{"compound": "rutile SnO2", "system": "pair made of a Ga-for-Sn substitution and a H interstitial defect, charge +1, spin 1/2, about C1 symmetry, nucleus: Sn with 6 O at 2.06 to 2.07 Å, 4.77 Å from the atom with the most spin", "method": "HSE06", "remark": "the isotropic part lacks core polarization", "principal ¹¹⁹Sn hyperfine coupling constant of smallest magnitude [MHz]": 12.3, "intermediate-magnitude principal value of the ¹¹⁹Sn hyperfine tensor [MHz]": 14.7, "largest-magnitude principal value of the ¹¹⁹Sn hyperfine tensor [MHz]": 14.8}